Computed values

Calculations on substitutional Li on the Ni site (Li_Ni) in rhombohedral LaNiO3 (substitution level 1/8) with HSE03 yield a total spin moment per cell of 5 Bohr magnetons and a maximum local spin moment of 1.278 Bohr magnetons.